At the GGA-PBEsol level, the band of the O-H stretch of weakly hydrogen-bonded OH bonded to Si (the higher in wavenumber of 2 such; one mode per cell) at the reacting site before the step Hf-O-H* + ZrCl4 → Hf-O-ZrCl3* + HCl (earlier: HfCl4 binds at O-H and loses Cl as HCl, then H2O replaces the grafted group's Cl with OH, releasing HCl (three times)) on hydroxylated α-cristobalite SiO2(101) (single silanols, 4.9 OH/nm²) (cell covering 1.6 square nanometres) shows an average length of the bonds undergoing the stretching vibration of 0.979 Å. At the r2SCAN-D4//ωB97X-D3(BJ) level, the gas-phase dissociative electron attachment e⁻ + GeCl(OEt) → Ge(OEt)⁻ + Cl (remark: not checked against measurements) shows a thermodynamic threshold energy at 0 K of 3.52 eV. At the r²SCAN level, R3m InGaZnO4 with 25% of the Ga atoms replaced by Ge (3.1×10²¹ cm⁻³) (crystalline, Ga and Zn in distinct layers, ordered neutral dopants, lattice constants fixed at pristine r2SCAN values, SOC neglected) (remark: not checked against measurements; the Fermi level is uncertain) shows a Fermi level relative to the conduction band minimum of 1.955 eV. At the rev-vdW-DF2 level, the band of the O-H stretch of hydrogen-bonded OH bonded to Hf (one mode per cell) on amorphous HfO2 with 6.7 OH per nm² (1.2 nm² cell) (remark: such values missed their lab check in r2SCAN+rVV10; one small patch, and a learned potential made the glass) shows a harmonic frequency of 3516 1/cm. According to rev-vdW-DF2//r2SCAN+rVV10, the Mo(110) surface carrying 3.6 adsorbed fluorine atoms per nm², with no termination before adsorption (simulation cell with a 0.84 nm² cross-section parallel to the surface) (remark: r2SCAN+rVV10 missed its lab check on level shifts) has a surface work function of 4.81 eV and a work function change relative to the unmodified surface of 0.03 eV. At the r2SCAN + T-matrix and Boltzmann transport level, substitutional copper on the carbon site (Cu_C) in 4H-carborundum (4H structure, k site of the C sublattice, charge state 0, 2S = 3, n_def = 1e20 cm⁻³, T = 300 K, BTE-RTA) (remark: this method missed its lab check; leaves out scattering by the defect's spin or reorientation) shows a frequency up to which the spectral thermal conductivity integrates to 50% of κ_lat of 2.6 THz and a Λ_ph at 50% cumulative κ_ph of 1600 nm. According to HSE06, interstitial O in amorphous In-Ga oxide (In:Ga = 1:2) (at a site where it rests at charge 0 as a peroxide ion, with O bonded to Ga at 1.95 Å, In at 2.25 Å, and O bonded to Ga at 1.97 Å, In at 2.30 Å) (remark: a learned potential made the glass; not checked against measurements, and a related check on crystals missed; a single hole may be bound too weakly; one site in one model; includes a lasting rearrangement of the glass; a lower form of another sort isn't counted) has a (0/-) thermodynamic transition level below the conduction band edge of 0.72 eV, a (-/2-) thermodynamic transition level below the conduction band edge of 1.70 eV, a (0/-) thermodynamic transition level above the valence band edge of 2.04 eV and a (-/2-) thermodynamic transition level above the valence band edge of 1.07 eV. At the DD-RSH-CAM level, an oxygen interstitial defect (O_i) in wurtzite indium mononitride (No. 186) shows a nearest-neighbour distance d_NN of O (neighbour: N), charge +2 of 1.23 Å and a nearest-neighbour distance d_NN of O (neighbour: N), charge +1 of 1.34 Å. At the r2SCAN with HSE06 band edges level, Hf on Cu's site in Cu2O (Pn-3m) (in the growth that favours it most, with chemical potentials relative to the elements of -8.27 eV for Hf and 0 eV for Cu) (remark: not checked against measurements) shows an E_form at the VBM (q = +1) of 5.22 eV and a midgap formation energy of 6.24 eV. According to HSE06-D3(BJ)//r2SCAN+rVV10, the reaction Si2H6(g) → SiH3* + SiH3* (dissociative adsorption; SiH3 goes to the P atom and SiH3 to the In atom) at the two atoms of one dimer (bare In and bare P) on clean InP(001)-(2×4) with surface heterodimers (cell cross-section 2.77 nm² parallel to the surface) (remark: r2SCAN+rVV10 missed its lab check on barriers) has an energy barrier measured from the adsorbed state of 0.87 eV, an E_TS relative to separated reactants of 0.41 eV, a reverse barrier of 0.61 eV and a max(E_j − E_i) over all states i and later states j of the reaction path of 0.87 eV. At the r2SCAN+rVV10 level, layered hexagonal phase of AlN with a gallium cation fraction of 8.33%, constrained to stay flat (stress-free, Al44Ga4N48 SQS supercell, one configuration) (remark: the same calculation in HSE06 missed its lab check) shows a computed energy band gap (counting any defect levels) of 3.78 eV. According to binary-encounter-Bethe (BEB) theory on Hartree-Fock orbitals with an ωB97M-V threshold, gaseous Si(SH)4 (name: tetrakis(sulfanyl)silane) (remark: not checked against measurements) has a k_iz (Maxwellian, T_e = 2 eV) of 6e-16 m³/s, a k_iz (Maxwellian, T_e = 3 eV) of 4.8e-15 m³/s, a k_iz (Maxwellian, T_e = 5 eV) of 3e-14 m³/s and a k_iz (Maxwellian, T_e = 10 eV) of 1.4e-13 m³/s. According to DD-r2SCAN, a magnesium–fluorine defect pair (Mg_In–F_O) in bixbyite diindium trioxide (No. 206) (energetically preferred configuration in each charge state) (remark: not checked against measurements) has a V_rel (q = +1, E_F = VBM) of -1.5 Å³ and a relaxation volume in charge state +1 with the Fermi level at the conduction band minimum of 4.2 Å³. At the r2SCAN with half a core hole level, an O atom (neighbours Zn at 1.96 Å (which has 4 O), Zn at 2.05 Å (4 O), In at 2.11 Å (5 O), In at 2.31 Å (6 O)) in amorphous oxide with a metal composition of In:Ga:Zn = 3:1:2 (melt-quench model no. 1, without defects, 1 eV smearing, energy calibration from the experimental ZnO peak position) (remark: such values missed their lab check; a learned potential made the glass) shows an O K-edge onset energy (σ = 0.25 Mb) of 531.40 eV, a centre of gravity of the oxygen K-edge X-ray absorption spectrum over 528–548 eV of 538.72 eV, a photon energy of the 1st of 3 absorption maxima at the oxygen K edge of 535.2 eV, a position of the 2nd of 3 oxygen K-edge absorption peaks of 540.3 eV and a photon energy at the 3rd of 3 O K-edge absorption maxima of 546.8 eV. According to HSE06, nitrogen vacancy near the Si3N4/Si(001) interface (within a-Si3N4, 3.2 Å beyond interface 1, first shell of 3 Si) (remark: one site in one model; shallow levels aren't counted; the defect moves or rebonds away from this site) has a stable charge state at the Si VBM of 1 e and a stable charge q with the Fermi energy at the bottom of the Si conduction band of -1 e. At the B2GP-PLYP-D3(BJ)//ωB97X-D3(BJ) level, the gas-phase ion-pair formation e⁻ + NMe3 → NMe2⁺ + CH3⁻ + e⁻ (parent molecule: trimethylamine) (remark: not checked against measurements; a ground state's spin is unsure; the ion is taken intact, though it has a lower isomer) shows a thermodynamic threshold energy at 0 K of 12.06 eV. According to r2SCAN + a Boltzmann size-effect model, YNi2Si2 (No. 139) ((110) surface orientation, in-plane transport direction orthogonal to [1-11], no grain boundaries, purely diffuse surface scattering) (remark: not checked against measurements; its bulk resistivity comes from a calculation that missed its lab check) has a 295 K resistivity of a square nanowire, 5 nm × 5 nm cross-section of 41.8 uOhm cm, a 295 K resistivity of a square nanowire, 10 nm × 10 nm cross-section of 30.1 uOhm cm and a 295 K resistivity of a square nanowire, 20 nm × 20 nm cross-section of 24.1 uOhm cm. According to r2SCAN+rVV10, a substrate-free Hf0.5Zr0.5O2 film 5 cation layers thick, cut parallel to the (-111) plane of the monoclinic P21/c crystal (alternating Hf and Zr planes, 4 O adsorbed as peroxide on each surface per 44 Å² cell) (remark: not checked against measurements) has an average bond length d_avg of O coordinated to 3 metal atoms at the surface with higher E_vac of 2.07 Å, a mean Bader charge on O atoms coordinated to 3 cations on the higher-vacuum-level face of -1.29 e, an average bond length d_avg of O coordinated to 4 metal atoms at the surface with higher E_vac of 2.20 Å, a mean Bader charge on O atoms coordinated to 4 cations on the higher-vacuum-level face of -1.35 e, a mean bond length of peroxide O bound to 1 cation (at the face with the higher vacuum level) of 2.02 Å and a mean Bader charge of peroxide O bound to 1 cation (at the face with the higher vacuum level) of -0.48 e. According to HSE06 on r2SCAN+rVV10 geometries, tetragonal (P42/nmc) Hf0.5Zr0.5O2 with Gd on 12.5% of the cation sites, Ce on 6.25% of the cation sites and compensating vacancies on 3.12% of the O sites (stress-free, one quasi-random Hf13Zr13Gd4Ce2O62 cell) (remark: the same calculation in r2SCAN+rVV10 missed its lab check; the polar phase is strongly distorted; a more distorted form of the stress-free polar phase is lower; the tetragonal cell is distorted, and is tetragonal only on average; nearer to cubic than to tetragonal) has a relative energy (polar Pca2_1 phase = 0) of -30.5 meV per formula unit. According to RPBE, an individual Mo atom on an uncovered TiC(100) substrate (unreacted on the surface) (remark: the same calculation in r2SCAN+rVV10 missed its lab check) has an atomic binding energy to the surface, referenced to the atom in vacuum (positive if bound) of 3.16 eV. At the RPBE level, Ti-doped Σ7 (21-30)[0001] symmetric tilt grain boundary of hcp Ru (1 solute atom per 0.61 nm²) (remark: only its sign in r2SCAN was checked against measurements; the host has moments that may be an artifact) shows a change in Griffith work of interfacial separation per solute atom (Rice-Wang, negative if embrittling), solute kept at the site where cleavage finds it of 0.28 eV. At the r2SCAN + T-matrix and Boltzmann transport level, substitutional boron on the arsenic site (B_As) in zincblende aluminium arsenide (1×10²⁰ cm⁻³ of defects in the -2 charge state, neglecting phonon-carrier scattering) (remark: this method missed its lab check on dopants that give free carriers; the defect's scattering is probably a little low) shows a lattice thermal conductivity κ_L at 200 K of 71.8 W/m-K, a lattice thermal conductivity κ_L at 400 K of 39.9 W/m-K and a lattice thermal conductivity κ_L at 600 K of 27.6 W/m-K. At the r²SCAN level, a Ga atom (bonded to 5 O; 3.12 Å from the defect) at interstitial H (charge -1; as a hydroxyl; nearest metals In at 2.6 Å, In at 2.7 Å, Ga at 2.8 Å, In at 2.8 Å and In at 3.0 Å) in amorphous InGaZnO4 (cooled at 270 K/ps) (remark: not checked against measurements; a learned potential made the glass; metals trap two of the electrons, and in HSE06 such forms are almost never as stable as charge +1; includes a lasting rearrangement of the glass; without the cell's charged background, about 0.2 eV higher per unit of positive charge; with the core hole its sign may differ) shows an initial-state Ga 1s core-level shift (CLS) from the mean Ga binding energy in the defect-free film of 0.10 eV and an initial-state contribution to the Ga 1s binding energy shift, referenced to the same atom with no defect present of 0.21 eV. According to r²SCAN, S substituting for Al at the metastable form of the coincidence interface of Al-terminated θ-CuAl2(001) with Ta-terminated WC-type TaN(0001) (one solute atom per 1.08 nm², matched at 3:15 surface cells, rotated by 15°, TaN strained by 0.1% and -3.7%) (remark: not checked against measurements; an idealized interface, with no sites tried inside the TaN; the clean interface may be only metastable) has a minimum segregation energy over all sites, relative to a substitutional site in bulk CuAl2 (negative if bound) of -0.93 eV.